Calculated properties

the reaction HfCpCl* → HfCl* + (Cp)* on Si-terminated HfSi(210) (axes b < c < a) | rev-vdW-DF2 (remark: a much lower path may exist) | transition-state Hf–C bond length for the bond being broken 3.25 angstrom | TS imaginary mode frequency with a frozen slab (absolute value) 71 cm^-1 | net adsorbate charge at the transition state from Bader analysis -0.06 e | ZPE correction to the forward barrier -0.05 eV
the reaction Hf(CH3)(Cp)* → Hf(CH3)* + (Cp)* on Hf/N-terminated HfN(100) | rev-vdW-DF2 (remark: DFT didn't follow the whole path) | transition-state Hf–C bond length for the bond being broken 2.92 angstrom | TS imaginary mode frequency with a frozen slab (absolute value) 52 cm^-1 | net adsorbate charge at the transition state from Bader analysis -0.65 e | ZPE correction to the forward barrier -0.07 eV